{"compound": "near-interfacial V_O defect with one N atom added, a-Al2O3 on a-InGaZnO4", "system": "at a depth of 0.4 Å in amorphous Al2O3 from interface 2", "method": "TASK", "remark": "one site in one model; includes a wider rearrangement of the stack; an unsure charge correction; the same calculation in HSE06 missed its lab check", "Fermi level above the amorphous InGaZnO4 VBM at which charge states +4 and +2 have equal formation energy [eV]": 0.82}
{"compound": "clean AlAs(110)", "system": "band of the As-H stretch of AsH bonded to Al and C (one mode per cell) at the reacting site after the step AsH2C(CH3)3(g) → AsHC(CH3)3* + H* (at two bonded surface atoms (bare Al and bare As)), cell area 1.4 nm²", "method": "rev-vdW-DF2", "remark": "the product may have lower forms", "average length of the bonds undergoing the stretching vibration [Å]": 1.534}
{"compound": "polar AbA BcB configuration of parallel bilayer WSe2", "system": "ε_xx = ε_yy = +4%, atomic planes listed from the bottom, A/B/C for anions and a/b/c for cations", "method": "DFT-LDA", "remark": "not checked against measurements", "VBM energy with the top-side vacuum level set to zero [eV]": -5.029, "energy of the conduction band bottom with the top-side vacuum level set to zero [eV]": -4.376}
{"compound": "gas-phase reaction CoMe(CO)4 → CoMe(CO)3 + CO", "method": "a collision-limit estimate on ωB97M-V//PBE0-D3(BJ)", "remark": "not checked against measurements; a ground state's spin is unsure", "log10(k∞,max/s⁻¹) at 200 °C": 7.3, "log10(k∞,max/s⁻¹) at 300 °C": 9.2, "log10(k∞,max/s⁻¹) at 400 °C": 10.6}
{"compound": "unsupported (111) nanosheet comprising 5 cationic layers of m-Hf0.5Zr0.5O2 (P21/c)", "system": "Hf and Zr alternate layer by layer, nitrogen incorporated on each face as 1 × (2 N for 3 O) per 49 Å²", "method": "r2SCAN+rVV10", "remark": "not checked against measurements", "average bond length d_avg in cation layer 1 counted from the side where the vacuum level is higher [Å]": 2.098, "average bond length d_avg in cation layer 2 counted from the side where the vacuum level is higher [Å]": 2.142, "average bond length d_avg in cation layer 3 counted from the side where the vacuum level is higher [Å]": 2.131, "average bond length d_avg in cation layer 4 counted from the side where the vacuum level is higher [Å]": 2.135, "average bond length d_avg in cation layer 5 counted from the side where the vacuum level is higher [Å]": 2.112}
{"compound": "amorphous TiO2 with 4.1 OH per nm²", "system": "reaction O-H* + Mo(NtBu)2(NMe2)2 → O-Mo(NtBu)2(NMe2)* + HNMe2 (Mo(NtBu)2(NMe2)2 = bis(tert-butylimido)bis(dimethylamido)molybdenum), 1.46 nm² cell, gas at 10 Pa", "method": "transition-state theory on optB88-vdW//r2SCAN+rVV10", "remark": "r2SCAN+rVV10 missed its lab check on sticking probabilities; a lower path may exist; one patch of a glass that a learned potential made; with estimated vibrations", "Arrhenius E_a of the reaction from the adsorbed state at 250 °C [eV]": 0.13, "common logarithm of the forward reaction rate coefficient (per second, from the adsorbed state) at 250 °C": 12.6, "decadic logarithm of the reverse reaction rate constant, k in s⁻¹, at 250 °C": 3.2, "log10 of the reaction probability per impingement at T = 250 °C": 0.0}
{"compound": "amorphous SiO2 bearing 4.1 OH per nm², with adsorbed WCl5", "system": "intact molecule, surface coverage 0.69 nm^-2", "method": "r2SCAN+rVV10", "remark": "one small patch, and a learned potential made the glass; the surface is metastable, as it has a lower form", "Bader charge on the adsorbate (net, positive for electron loss) [e]": -0.07, "adsorption-induced vacuum level shift [eV]": 0.44, "absolute value of the Hirshfeld magnetic moment on the adsorbate [μB]": 0.97}
{"compound": "R-stacked 2L-MoSe2 halfway along the sliding coordinate connecting the AbA BcB and AbA CaC states", "system": "ε_xx = ε_yy = +1%, atomic planes listed from the bottom, A/B/C for anions and a/b/c for cations", "method": "rev-vdW-DF2", "remark": "not checked against measurements; sensitive to the choice of valence shells", "ΔE_tot w.r.t. AbA BcB stacking [meV per unit cell]": 18.21, "van der Waals gap (distance between facing atomic planes) [Å]": 3.257}
{"compound": "bare monoclinic-phase HfO2 (-111) substrate", "system": "N atom (in C6H18HfN3; bonded to 2 C and Hf) of the adsorbed product of the step Hf(NMe2)4 → Hf(NMe2)3* + NMe2*, surface concentration Γ = 0.76 nm⁻²", "method": "PBEsol ΔSCF on r2SCAN+rVV10 geometries", "remark": "not checked against measurements; the product may have lower forms", "N 1s core-level shift with respect to N bound to 2 C and Hf in gas-phase Hf(NMe2)4 [eV]": 0.02}
{"compound": "dissociation of adsorbed SiFCH3 into adsorbed CH3 and SiF on the Si-terminated (112) surface of tetragonal MoSi2", "method": "r2SCAN+rVV10//rev-vdW-DF2", "remark": "the same calculation in rev-vdW-DF2 missed its lab check", "activation energy (E_a) relative to the adsorbed reactant state [eV]": 1.17}
{"compound": "second saddle point along the reaction path for Si–Ge bond rupture by HF in water-solvated Si(GeH3)F2-GeH3 (cluster model for SiGe)", "system": "3 further explicit waters, etchant at 1 mol/L, associative path; at this point: Si-Ge breaks", "method": "B3LYP-D4/C-PCM", "Si-Ge bond distance (bond to the leaving group) [Å]": 3.118, "abs(ν_imag) [cm⁻¹]": 87}
{"compound": "gas-phase reaction Mo(NMe2)4 + H2O → Mo(NMe2)3(OH) + HNMe2", "method": "transition-state theory on ωB97M-V//PBE0-D3(BJ)", "remark": "not checked against measurements; the barrier from the reactants' complex may be much higher", "log10 k_eff (s⁻¹) per molecule at 100 Pa co-reactant pressure and 200 °C": 1.1, "log10 k_eff (s⁻¹) per molecule at 100 Pa co-reactant pressure and 300 °C": 1.4, "log10 k_eff (s⁻¹) per molecule at 100 Pa co-reactant pressure and 400 °C": 1.6}
{"compound": "gaseous SnMe3(NHtBu)", "system": "name: (tert-butylamido)trimethyltin", "method": "ωB97M-V without VV10//ωB97X-D3(BJ)", "remark": "not checked against measurements", "mean static electronic polarisability [Å^3]": 20.3}
{"compound": "dissociation of adsorbed CH3CH2CH2CH2 into CH3CH2CH2CH* and H* on Al-terminated Al3Ti(110)", "method": "optB88-vdW//rev-vdW-DF2", "remark": "the same calculation in rev-vdW-DF2 missed its lab check", "activation energy (E_a) relative to the adsorbed reactant state [eV]": 1.15}
{"compound": "Fe + Mo system (two neutral atoms in free space)", "system": "lowest state found, classical two-body scattering using the repulsive portion of V(R), COM collision energy", "method": "scalar-relativistic r2SCAN", "remark": "not checked against measurements", "σ_MT(E = 100 eV) [Å²]": 3.54, "σ_MT(E = 300 eV) [Å²]": 2.32, "σ_MT(E = 1000 eV) [Å²]": 1.35, "σ_MT(E = 3000 eV) [Å²]": 0.715}
{"compound": "sphalerite-type Al0.75Sc0.25N with Zr occupying 6.25% of the cation sublattice and compensating vacancies occupying 2.08% of it", "system": "zero external stress, random alloy modelled by one Al32Sc12Zr3N48 SQS", "method": "r2SCAN+rVV10", "ECN of N": 3.8, "mean bond length of nitrogen atoms [Å]": 1.947}
{"compound": "fluorite-type CoSi2", "space_group": "Fm-3m", "system": "Al on Si's site", "method": "r²SCAN", "remark": "not checked against measurements", "triply degenerate eigenvalue of the elastic dipole tensor (> 0 for dilatation of the crystal) [eV]": 3.9}
{"compound": "thermal atomic layer deposition of Mo3Si from MoBr4 followed by Si2H6 on the Si-terminated Mo3Si(110) surface", "system": "doses: 10 Pa for 2 s then 100 Pa for 10 s, with 5 s purges", "method": "a mean-field microkinetic model on optB88-vdW//rev-vdW-DF2 (worse than guessing on published processes)", "remark": "this model missed its lab check; growth from the precursor alone may be false; some by-products' volatility is assumed; self-limited growth, off the film's composition", "net Mo deposition per ALD cycle at 100 °C [atoms/nm²]": 5.3, "net Si deposition per ALD cycle at 100 °C [atoms/nm²]": 10}
{"compound": "amorphous Si3N4 with surface densities of 4.3 NH2 and 4.3 NH per nm²", "system": "reaction [C5H7O2]* + RuO4 → [C5H7O2]O2RuO2* at a full inhibitor layer of acetylacetone (enol) (bound by Hacac + NH2* → C5H7O2* + NH3; 3.4 per nm²), less one molecule per cell,, surface cell area 1.16 nm², p = 10 Pa", "method": "transition-state theory on rev-vdW-DF2//r2SCAN+rVV10", "remark": "not checked against measurements; an unconfirmed saddle; its edge-sharing tetrahedra may be unusually reactive; one patch of a glass that a learned potential made; the product can fall back, so it assumes a further step that takes 1 s; the slab has a lower form; with estimated vibrations", "log₁₀ of the net reaction rate per surface site (s⁻¹) at 150 °C, side reactions ignored": 1.7, "log₁₀ of the net reaction rate per surface site (s⁻¹) at 250 °C, side reactions ignored": 0.6, "log₁₀ of the net reaction rate per surface site (s⁻¹) at 350 °C, side reactions ignored": -1.5}
{"compound": "a-InGaO (In:Ga = 2:1)", "system": "Ga atom (bonded to 4 O; 2.35 Å from the defect) at interstitial H (charge -1; as a hydroxyl; nearest metals Ga at 2.3 Å, In at 2.6 Å, Ga at 2.7 Å, In at 3.0 Å and Ga at 3.5 Å)", "method": "r²SCAN", "remark": "not checked against measurements; a learned potential made the glass; it may ionize in a larger cell; metals trap two of the electrons, and in HSE06 such forms are almost never as stable as charge +1; includes a lasting rearrangement of the glass; without the cell's charged background, about 0.2 eV higher per unit of positive charge; with the core hole its sign may differ", "initial-state gallium 1s core-electron binding energy minus its mean value in the film without defects [eV]": 0.53, "initial-state contribution to the Ga 1s binding energy shift, referenced to the same atom with no defect present [eV]": 0.26}
{"compound": "gas-phase dissociation Rh(Me-amd)(CO) → Rh(CO) + Me-amd", "system": "Me-amd: N,N'-dimethylacetamidinato", "method": "B2GP-PLYP-D3(BJ)//ωB97X-D3(BJ)", "remark": "not checked against measurements", "dissociation energy at 0 K [eV]": 3.37}
{"compound": "InGaZnO4", "space_group": "P2/m", "system": "F_i–F_O center, Ga and Zn ordered in rows, charge +2, spin 1, on the O site with 2 Ga and 2 Zn at a mean 1.99 Å, about C1 symmetry, nucleus: F with 1 Ga at 1.84 Å, part of the defect, 5.86 Å from the atom with the most spin", "method": "DD-PBE0 on HSE06 geometries", "remark": "the defect's images may have set the spin's place", "isotropic ¹⁹F hyperfine coupling constant [MHz]": -0.77, "¹⁹F dipolar hyperfine coupling T (A∥ = A_iso + 2T) [MHz]": -0.69, "site spin magnetisation (Voronoi-cell integration) [electrons]": 0.001}
{"compound": "amorphous SiC:H dielectric whose H atomic fraction is 42% (represented by Si40C44H60)", "system": "reaction Si-CH3 + HF → Si-F + CH4 of one molecule with one Si-CH3 bond, at one 1.85 Å bond picked for a low transition state, with the attacked Si bonded to 4 C, and the leaving C to 3 H and 1 Si at angles of 105°, 111° and 116° to the bond, with the molecule beside it, before it reacts", "method": "r2SCAN+rVV10", "remark": "the glass is a bond-switching model", "interatomic distance from the attacked Si center to the leaving-group C [Å]": 1.85, "distance between the attacked Si and the F of the molecule [Å]": 3.36, "distance between the attacking molecule's fluorine and the transferring hydrogen [Å]": 0.96, "internuclear distance r from the migrating H to the leaving-group C [Å]": 4.09}
{"compound": "amorphous HfO2 between TaN(001) electrodes", "system": "mean line of the regular Ta atoms inside the electrode in a stack", "method": "PBEsol on r2SCAN geometries", "remark": "one small model of the interface", "standard deviation of the site-resolved initial-state Ta 4f XPS shifts [eV]": 0.16}